Computed values

* monoclinic Mg6TeS5 (space group Cm): TASK (remark: doubtful) directionally averaged hole effective mass (harmonic mean) 1.047 m0
* hexagonal LiTaSe2 (space group P-6m2): LDA cell volume per atom 17.6 A^3/atom
* Ta2W3Ru4 (space group P-3m1): r2SCAN volumetric mass density 15.64 g/cm^3, average nearest-neighbour interatomic distance 2.603 Å, lattice parameter a 4.437 Å, unit cell dimension c 8.203 Å, mean distance d_avg of the 8 nearest atoms from the Ru site 2.750 Å
* tetragonal LiSr2AgO4 (space group P4/mmm), uniaxially strained by -1.5% along [001]: HSEsol (remark: without LO-TO splitting) highest Γ-point phonon frequency 619 1/cm